Compound & Case & Functional & Remark & Result \\
\hline
a parallel bilayer of WSe2 sliding from AbA BcB to AbA CaC stacking & at +2% biaxial strain, sites lettered from the bottom, anions in capitals & optB86b-vdW & not checked against measurements & lattice constant (fixed at the monolayer value under this strain) 3.363 Å; change in the vacuum-to-vacuum electric potential difference, top minus bottom 116.4 mV; switchable 2D sheet polarization (half the size of the change in dipole per area normal to the plane) 0.515 pC/m; 2D elastic coefficient C11 for an individual layer 108.2 N/m; 2D elastic coefficient C12 for an individual layer 20.3 N/m \\
AbA BcB AbA BaB stacked WS$_2$ homostructure of 4 layers & sites lettered from the bottom, anions in capitals & rev-vdW-DF2 & not checked against measurements & lattice constant a (taken from the isolated layer and kept fixed) 3.170 Å; interlayer binding energy per interface 22.61 meV Å⁻²; Δφ (electrostatic potential in vacuum, above minus below) 0.1 mV; perpendicular 2D polarization P$_⊥$ (positive from bottom to top) 0.001 pC/m \\